First-principles data

C28H12F4N4O2S2 [P-1], pressure: 1 GPa / PET-MAD-S 1.6+D3(BJ) (machine-learned potential) / lowest optical phonon frequency at Γ (imaginary shown as negative): 47.55 cm-1